Ce1 Cu3 F12 Li4 (Im-3)
functional: r2SCAN+U
magnetic moment: 0.15 μ_B/atom

Ir1 Mn1 Pt6 (C2/m)
functional: r²SCAN
magnetic moment: 0.00 μ_B/atom

La2 Na1 O6 Rh1 (P2₁/c)
functional: r²SCAN
magnetic moment: 0.20 μ_B/atom

Ni9Zn2Sb (P4/mmm)
functional: r²SCAN
magnetic moment: 0.00 μ_B/atom

orthorhombic dimanganese boride
functional: r²SCAN
magnetic moment: 0.00 μ_B/atom

Pd1 Pu1 Ru1 U1 (F-43m)
functional: r²SCAN
magnetic moment: 0.00 μ_B/atom

La5Ag4 (C2/m)
functional: r²SCAN
magnetic moment: 0.00 μ_B/atom

Cr1 Nb2 Rh9 (P4/mmm)
functional: r²SCAN
magnetic moment: 0.00 μ_B/atom